First-principles data

With r2SCAN+rVV10 shifted to the HSE06 gap, we obtain for tetragonal Cs2SnBrCl3 [I4mm] a long-wavelength index of refraction of 1.96, an ion-clamped dielectric constant of 3.85, a refractive index n (λ = 589 nm) of 2.36, a long-wavelength refractive-index anisotropy of 0.156, a birefringence Δn at 589 nm of 0.638 and a direct-transition absorption onset at α = 1 × 10⁴ cm⁻¹ of 1.98 eV.